Calculated properties

BaSr2As2 (space group P-3m1, #164) / r2SCAN+rVV10 / rms displacement along one axis at 0 K (Ba) 0.044 Å / rms displacement along one axis at 0 K (Sr) 0.047 Å / rms displacement along one axis at 0 K (As) 0.047 Å
BaRu4Sb12 (space group Im-3, #204) / r²SCAN / rms displacement along one axis at 0 K (Ba) 0.040 Å / rms displacement along one axis at 0 K (Ru) 0.033 Å / rms displacement along one axis at 0 K (Sb) 0.035 Å
SrZnSb (space group C2/m) / r2SCAN+rVV10 / rms displacement along one axis at 0 K (Sr) 0.045 Å / rms displacement along one axis at 0 K (Zn) 0.050 Å / rms displacement along one axis at 0 K (Sb) 0.040 Å
distorted inverse spinel LiCuVO4 / r²SCAN / rms displacement along one axis at 0 K (Li) 0.092 Å / rms displacement along one axis at 0 K (Cu) 0.042 Å / rms displacement along one axis at 0 K (V) 0.038 Å / rms displacement along one axis at 0 K (O) 0.058 Å
Sr5Sb3 (space group P63/mcm) / r2SCAN+rVV10 / rms displacement along one axis at 0 K (Sr) 0.049 Å / rms displacement along one axis at 0 K (Sb) 0.041 Å
YScO3 (space group Pnma, #62) / r²SCAN / rms displacement along one axis at 0 K (Y) 0.037 Å / rms displacement along one axis at 0 K (Sc) 0.039 Å / rms displacement along one axis at 0 K (O) 0.057 Å
BaIn2(P2O7)2 (space group C2/c, #15) / r²SCAN / rms displacement along one axis at 0 K (Ba) 0.046 Å / rms displacement along one axis at 0 K (In) 0.034 Å / rms displacement along one axis at 0 K (P) 0.041 Å / rms displacement along one axis at 0 K (O) 0.060 Å
Y2O2(SO4) (space group C2/c, #15) / r²SCAN / rms displacement along one axis at 0 K (Y) 0.036 Å / rms displacement along one axis at 0 K (S) 0.040 Å / rms displacement along one axis at 0 K (O) 0.057 Å